Computed values

compound & symmetry & theory & remark & highest zone-center phonon [cm⁻¹] \\
\hline
Fe2NiAl3 & P4/mmm & PET-OMat-S (machine-learned potential) & without LO-TO splitting & 346 \\
rhombohedral Mg2O6PbZr & R3 & PBEsol & without LO-TO splitting & 654 \\
cubic Ca8Pd & Fm-3m & LDA & without LO-TO splitting & 223 \\
tetragonal Al3MoRu2 & P4/mmm & GAM & without LO-TO splitting & 373 \\
URu3B2 & P6/mmm & PBEsol & without LO-TO splitting & 690 \\
tetragonal ordered TiTa0.5Nb2.5 & P4_2/mmc & PET-MAD-S 1.6 (machine-learned potential) & without LO-TO splitting & 217 \\
tetragonal Ag8Ta & I4/mmm & EAM (force field) & without LO-TO splitting & 153 \\
rhombohedral CdGa4P4S & R3m & PET-OMAD-S (machine-learned potential) & without LO-TO splitting & 368 \\
rhombohedral Al3Ru3Ti2 & R-3m & PBEsol & without LO-TO splitting & 376 \\
MgPd4O8 & R-3m & MACE-MPA-0 (machine-learned potential) & without LO-TO splitting & 514 \\
tetragonal O4RuW & I4_1md & SevenNet-0 (machine-learned potential) & without LO-TO splitting & 674 \\
monoclinic CoCuPdY4 & P2/m & SevenNet-l3i5 (machine-learned potential) & without LO-TO splitting & 181 \\